DFT results

SevenNet-l3i5 (machine-learned potential) predicts that Nb4InC2O (space group #187) has an E_f of -0.74 eV/atom.
DFT-r2SCAN predicts that Mo3AsP2 (space group P-6m2) has an E_f of -0.56 eV/atom.
SevenNet-0 (machine-learned potential) gives Cs2BiOF5 (space group #107) an E_f of -2.16 eV/atom.
DFT-PBEsol predicts that TaBiO5 (space group #15) has an E_f of -1.68 eV/atom.
DFT-r2SCAN predicts that ordered Mg0.5Cd0.5SiAs2 (space group #82) has an E_f of -0.32 eV/atom.
r²SCAN+D3(BJ) predicts that HfVSe2Te2 (space group #10) has an E_f of -0.93 eV/atom.
DFT-HSE06 predicts that BaNaAuF6 (space group #5) has an E_f of -2.38 eV/atom.
DFT-HSE06 gives Ga2Al4AsSb5 (space group #156) an E_f of -0.31 eV/atom.
DFT-HSE06 gives Mn2GeSe4 (space group #65) (remark: not the ground state) an E_f of -0.64 eV/atom.
DFT-HSE06 gives SrCd2PbTeSe3 (space group #6) an E_f of -0.98 eV/atom.
optB88-vdW gives PdPt2Te3Se3 (space group #146) an E_f of -0.35 eV/atom.
DFT-r2SCAN gives Ti5Co (space group #65) an E_f of -0.08 eV/atom.
DFT-r2SCAN predicts that MgAgGaSe2S (space group #1) has an E_f of -0.88 eV/atom.
DFT-HSE06 predicts that HfAlSi (space group #153) (remark: doubtful: it includes the strain energy of another functional's geometry) has an E_f of -0.29 eV/atom.
MACE-MPA-0 (machine-learned potential) gives VPt5 (space group #123) an E_f of -0.26 eV/atom.
DFT-PBEsol predicts that ordered Ga0.5Al0.5As0.75Sb0.25 (space group #42) has an E_f of -0.29 eV/atom.